First-principles data

At the GGA-PBEsol level, Fe5CoNi (Cm, no. 8) shows a total magnetic moment per atom of 2.17 μ_B/atom.
According to MACE-MPA-0 (machine-learned potential), Ag7In (Fmmm, no. 69) has a B0 of 75 GPa.